First-principles data

Compound	Case	Functional	Remark	Result
cleavage of chlorine from surface-bound AlH$_2$Cl, with AlH$_2$ and Cl both staying adsorbed, on Ni$_2$Al$_3$(10$\bar{1}$1) terminated by aluminum	-	harmonic transition-state theory on RPBE//rev-vdW-DF2	-	log10 k$_{fwd}$ (s⁻¹) at 200 °C 10.2; log10 k$_{fwd}$ (s⁻¹) at 300 °C 10.6; log10 k$_{fwd}$ (s⁻¹) at 400 °C 10.9; log₁₀(k_−1/s⁻¹), reverse step, per site with θ = 1 for each reacting adsorbate, T = 300 °C 9.8; log10 of the reaction probability per incident gas molecule at 300 °C 0.0
the reaction Cu(hfac)* → Cu(CF3C(O)CC(CF3)O)* + H* on Al/Cu-terminated η2-CuAl(001) (axes b < c < a)	hfac: hexafluoroacetylacetonate	harmonic transition-state theory on RPBE//rev-vdW-DF2	the barrier may be too low, as DFT didn't follow the whole path; a much lower path may exist	log10 k$_{fwd}$ (s⁻¹) at 200 °C -0.1; log10 k$_{fwd}$ (s⁻¹) at 300 °C 2.3; log10 k$_{fwd}$ (s⁻¹) at 400 °C 4.1; log₁₀(k_−1/s⁻¹), reverse step, per site with θ = 1 for each reacting adsorbate, T = 300 °C 7.8